Compound, Space group, Theory, Mean distance between the strontium site and the 8 closest atoms [Å]
Sr2CuF8, C2/m, DFT-r2SCAN, 2.500